Computed values

a fit to the RPA's screening (on r2SCAN's bands) predicts that Ge5S18 in P2, monoclinic has an inverse screening length of 1.21 Å⁻¹.

r2SCAN+rVV10 gives PaAsSe in P4/nmm, tetragonal a ΔH_f of -1.3 eV/atom.

r2SCAN+rVV10 predicts that Mg2SnS2Cl4 in P-3m1, trigonal has a net magnetization of 0.0 Bohr magnetons per atom.

HSE06 hybrid DFT predicts that Zn2Al3SiAsTe7 in Pm, monoclinic has a theoretical bandgap energy of 1.9 eV.